DFT results

* Li<sub>2</sub>SrSnS<sub>4</sub> (I-42m, no. 121), temp. 600 K: DFT-r2SCAN median phonon MFP for thermal transport 7.6 nm, median speed of heat-carrying phonons 2.4 km/s, median phonon scattering time for heat-carrying modes 2.8 ps
* Ag<sub>2</sub>CdSiTeS<sub>3</sub> (Cm, no. 8), temp. 300 K: DFT-r2SCAN median phonon MFP for thermal transport 22 nm, median speed of heat-carrying phonons 1.5 km/s, median phonon scattering time for heat-carrying modes 13 ps
* SrBiVO<sub>5</sub> (P-1, no. 2), temp. 600 K: DFT-r2SCAN median phonon MFP for thermal transport 9.4 nm, median speed of heat-carrying phonons 2.3 km/s, median phonon scattering time for heat-carrying modes 4.1 ps
* WMo2O6 (P42/mnm), at 300 K: r2SCAN+U median phonon MFP for thermal transport 120 nm, median speed of heat-carrying phonons 3.0 km/s, median phonon scattering time for heat-carrying modes 34 ps
* Sr<sub>3</sub>Ta<sub>2</sub>O<sub>8</sub> (C2/c, no. 15), temp. 300 K: DFT-r2SCAN median phonon MFP for thermal transport 58 nm, median speed of heat-carrying phonons 2.6 km/s, median phonon scattering time for heat-carrying modes 17 ps
* InGaWO<sub>6</sub> (P-31c, no. 163), temp. 300 K: DFT-r2SCAN median phonon MFP for thermal transport 58 nm, median speed of heat-carrying phonons 3.0 km/s, median phonon scattering time for heat-carrying modes 13 ps
* MnNb4O12 (P1), at 600 K: r2SCAN+U median phonon MFP for thermal transport 14 nm, median speed of heat-carrying phonons 3.1 km/s, median phonon scattering time for heat-carrying modes 3.8 ps
* In<sub>4</sub>SnSe<sub>8</sub> (R3m, no. 160), temp. 600 K: r2SCAN+rVV10 median phonon MFP for thermal transport 25 nm, median speed of heat-carrying phonons 1.9 km/s, median phonon scattering time for heat-carrying modes 12 ps
* Ag<sub>2</sub>In<sub>2</sub>Te<sub>3</sub>Se (C2, no. 5), temp. 300 K: r2SCAN+rVV10 median phonon MFP for thermal transport 46 nm, median speed of heat-carrying phonons 1.5 km/s, median phonon scattering time for heat-carrying modes 29 ps
* NbV3O8 (Cm), at 300 K: r2SCAN+U median phonon MFP for thermal transport 36 nm, median speed of heat-carrying phonons 3.5 km/s, median phonon scattering time for heat-carrying modes 9.3 ps
* Er2Mn2O7 (Fd-3m), at 300 K: r2SCAN+U median phonon MFP for thermal transport 57 nm, median speed of heat-carrying phonons 3.6 km/s, median phonon scattering time for heat-carrying modes 12 ps
* Ti<sub>2</sub>InN (P6<sub>3</sub>/mmc, no. 194), temp. 300 K: DFT-r2SCAN median phonon MFP for thermal transport 31 nm, median speed of heat-carrying phonons 3.0 km/s, median phonon scattering time for heat-carrying modes 14 ps
* Sr<sub>4</sub>CaTe<sub>5</sub> (I4/mmm, no. 139), temp. 300 K: r2SCAN+rVV10 median phonon MFP for thermal transport 29 nm, median speed of heat-carrying phonons 1.8 km/s, median phonon scattering time for heat-carrying modes 14 ps
* MgMnGa<sub>2</sub>O<sub>6</sub> (R3, no. 146), temp. 600 K: r2SCAN+U median phonon MFP for thermal transport 30 nm, median speed of heat-carrying phonons 4.2 km/s, median phonon scattering time for heat-carrying modes 5.6 ps
* WOBr<sub>4</sub> (I4, no. 79), temp. 300 K: r2SCAN+rVV10 median phonon MFP for thermal transport 13 nm, median speed of heat-carrying phonons 2.5 km/s, median phonon scattering time for heat-carrying modes 5.9 ps
* KSbS<sub>2</sub> (C2/c, no. 15), temp. 300 K: r2SCAN+rVV10 median phonon MFP for thermal transport 15 nm, median speed of heat-carrying phonons 1.8 km/s, median phonon scattering time for heat-carrying modes 8.4 ps
* CaMgSi (Pnma, no. 62), temp. 300 K: DFT-r2SCAN median phonon MFP for thermal transport 24 nm, median speed of heat-carrying phonons 3.6 km/s, median phonon scattering time for heat-carrying modes 6.2 ps
* Bi<sub>3</sub>CoO<sub>7</sub> (Ama2, no. 40), temp. 600 K: r2SCAN+U median phonon MFP for thermal transport 11 nm, median speed of heat-carrying phonons 2.1 km/s, median phonon scattering time for heat-carrying modes 4.5 ps
* Na<sub>6</sub>MnSe<sub>4</sub> (P6<sub>3</sub>mc, no. 186), temp. 300 K: r2SCAN+rVV10 median phonon MFP for thermal transport 16 nm, median speed of heat-carrying phonons 1.8 km/s, median phonon scattering time for heat-carrying modes 8.7 ps
* Ba3W2O9 (R-3c), at 300 K: DFT-r2SCAN median phonon MFP for thermal transport 7.3 nm, median speed of heat-carrying phonons 2.2 km/s, median phonon scattering time for heat-carrying modes 3.4 ps
* ZnRuO4 (P2/c), at 600 K: DFT-r2SCAN median phonon MFP for thermal transport 6.8 nm, median speed of heat-carrying phonons 2.9 km/s, median phonon scattering time for heat-carrying modes 2.1 ps
* Cr<sub>2</sub>HfS<sub>4</sub> (C2/m, no. 12), temp. 600 K: DFT-r2SCAN median phonon MFP for thermal transport 13 nm, median speed of heat-carrying phonons 2.7 km/s, median phonon scattering time for heat-carrying modes 4.1 ps
* Bi2MgS4 (C2/m), at 300 K: DFT-r2SCAN median phonon MFP for thermal transport 14 nm, median speed of heat-carrying phonons 1.7 km/s, median phonon scattering time for heat-carrying modes 9.0 ps
* parakeldyshite (Na<sub>2</sub>ZrSi<sub>2</sub>O<sub>7</sub>) (P-1, no. 2), temp. 300 K: DFT-r2SCAN median phonon MFP for thermal transport 6.4 nm, median speed of heat-carrying phonons 3.1 km/s, median phonon scattering time for heat-carrying modes 2.0 ps